DFT results

antipolar Pbca ZrO2 (100) slab in vacuum (6 cation layers), indexed on a 10.1 × 5.3 × 5.1 Å cell, with 3 H2O taken up on each face per 27 Å² cell by HSE06 on r²SCAN+rVV10 geometries (remark: the same calculation in r2SCAN+rVV10 missed its lab check; the bare film is only metastable) => energy of adsorption on the initially bare film, per H2O (negative when energetically favoured) -1.152 eV